Computed values

Within DFT-r2SCAN, the Sc3Se4 (010) surface (space group #65) (outermost layer half a layer of ScSe2, subsurface Sc2Se2) is found to have a surface energy γ of 0.5 J/m².
Within r2SCAN with HSE06 band edges, a H_i center in Al5C3N (space group #194) is found to have a charge-state transition level (−/+) referenced to the VBM of 1.71 eV and a charge-state transition level (−/+) under the CBM of 0.61 eV.
Within DFT-r2SCAN, the AsPtY (10-14) surface (space group #194) (outermost layer PtAs, subsurface PtAs and 4 Y) is found to have an average surface stress (f_xx + f_yy)/2 (positive in tension) of 0.8 N/m.
A Sc_Hf center in HZO (space group #7) (an ordered alloy) was studied in PBE0 (remark: the host may rearrange around Sc_Hf(+1)), where its charge-state transition level (0/+) referenced to the VBM equals 0.88 eV.
Within r2SCAN+rVV10 with HSE06 band edges, a S_i center in Ge3S2Se (space group #11) (in the growth that favours it most) (remark: further charges may be stable) is found to have a formation energy at the VBM for charge state 0 of 1.30 eV and a formation energy at the VBM for charge state -2 of 2.74 eV.
A neutral V_Ba center in Ba8O24Ti7Zr (space group #107) (site 8c at 0.25 0.25 0.25, Ba-rich) was studied in DFT-r2SCAN, where its formation energy before relaxation equals 10.30 eV and its ΔM_net equals 0.0 μ_B.
Within DFT-HSE06, a nearest-neighbor Mg_Ga–O_N pair in wurtzite gallium nitride is found to have a total magnetic moment in charge state 0 of 0 μ_B.
Within DFT-r2SCAN, the Ba2GaSn3 (20-1) surface (space group #8) (outermost layer Sn, subsurface Ba) is found to have a work function of 3.6 eV.
Within r2SCAN+rVV10, the Ga4Sb2SeSn (001) surface (space group #121) (outermost layer half a layer of Sb, subsurface 2 Ga) is found to have an average surface stress (f_xx + f_yy)/2 (positive in tension) of 0.8 N/m.
Within DFT-r2SCAN, the (100) surface of UGeS (space group P4/nmm) (ending in half a plane of UGeS over UGeS) is found to have an outward relaxation of surface U atoms relative to the slab center of -0.11 Å, an outward relaxation of surface Ge atoms relative to the slab center of -0.10 Å and an outward relaxation of surface S atoms relative to the slab center of 0.03 Å.
A Br_Se center in SbSe2 (space group #12) (site 4i at 0.35 0 0.4) was studied in r2SCAN+rVV10 with HSE06 band edges (remark: further charges may be stable), where its charge-state transition level (−/+) referenced to the VBM equals 1.14 eV and its charge-state transition level (−/+) under the CBM equals 0.07 eV.
the Au4HfZn (001) surface (space group #12) (outermost layer half a layer of Zn, subsurface Au) was studied in DFT-r2SCAN, where its work function equals 4.2 eV.